DFT results

We ran PBEsol+D3(BJ) on GeSiO4 (P1) (P1 order with 25% unlike pairs) (remark: doubtful: it includes the strain energy of another functional's geometry) and found that its energy relative to the C2 order with 75% unlike pairs is -7.738 meV/atom.